{"formula": "Y8C3O", "sg": "R-3m", "xc": "r²SCAN+rVV10", "mean Bader basin volume (Y) [Å³]": 20.1, "mean Bader basin volume (C) [Å³]": 20.7, "mean Bader basin volume (O) [Å³]": 14.7}
{"formula": "ScZr2P", "sg": "Cmcm", "xc": "r2SCAN", "elastic constant (C11) [GPa]": 177, "elastic constant (C12) [GPa]": 56.9, "elastic constant (C13) [GPa]": 94.1, "elastic constant (C22) [GPa]": 140, "elastic constant (C23) [GPa]": 71.2, "elastic constant (C33) [GPa]": 184}
{"formula": "La3IO8", "sg": "Cmcm", "xc": "r2SCAN", "electron effective mass [m_e]": 1.00}
{"formula": "C4H8Cl4O2Te", "sg": "Cmcm", "xc": "r²SCAN+rVV10", "electron density of states mass [m_e]": 3.2, "effective density of conduction states at 300 K [per cm³]": 1.4e+20, "distance to the next conduction band [eV]": 0.26, "hole mass [m_e]": 2.1, "hole density of states mass [m_e]": 4.4, "effective density of valence states at 300 K [per cm³]": 2.4e+20}
{"formula": "SrZnPF", "sg": "P4/nmm", "xc": "r2SCAN", "energy above hull [meV/atom]": 0.0, "cohesive energy [eV/atom]": 4.00, "density [g/cm³]": 4.64}
{"formula": "CrCoPt2", "sg": "I4/mmm", "xc": "r2SCAN", "reflectance (450 nm) [%]": 57, "reflectance (550 nm) [%]": 63, "reflectance (633 nm) [%]": 66, "reflectance (650 nm) [%]": 67}
{"formula": "Cs3CoCl7", "sg": "P21/c", "xc": "HSE06", "calculated band gap [eV]": 1.21}
{"formula": "Cs2USe2Br2", "sg": "I4/mmm", "xc": "r²SCAN+rVV10", "magnetic moment [μB/atom]": 0.00}
{"formula": "Rb5PtAs2", "sg": "P63/mmc", "xc": "HSE06", "sizes of the largest moments within atomic spheres (Pt) [μB]": 0.29, "sizes of the largest moments within atomic spheres (As) [μB]": 0.13}
{"formula": "NbAs (niobium arsenide)", "sg": "P-6m2", "xc": "r2SCAN", "interband ε2 (0.5 eV)": 18, "interband ε2 (0.75 eV)": 21, "interband ε2 (1 eV)": 21, "interband ε2 (1.25 eV)": 22, "interband ε2 (1.5 eV)": 28, "interband ε2 (2 eV)": 23}
{"formula": "SnI4 (tin(IV) iodide)", "sg": "P-43m", "xc": "r²SCAN+rVV10", "mean Bader charge (Sn) [e]": 1.29, "mean Bader charge (I) [e]": -0.32}
{"formula": "CaSbS2I", "sg": "C2/m", "xc": "r²SCAN+rVV10", "electron mass (along b) [m_e]": 0.19, "electron mass (at 20° from the normal to the ab plane) [m_e]": 1.1, "electron mass (at 15° from [10−1]) [m_e]": 4.5}